r2SCAN meta-GGA gives the recoil ejection of ZnCl from the surface of amorphous InGaZnO4 bearing OH, reconstructed and then loaded with 5.2 HCl per square nanometre (kick along the outward normal to the group ZnCl as a whole, which has 1 Zn-O and 2 Zn-Cl bonds to the surface and whose Zn lies 1.47 Å below the highest atom, 1.16 nm² cell at 0 K) (remark: a learned potential made the glass) a mean Bader charge of the O bonded to it (before the kick) of -1.29 e.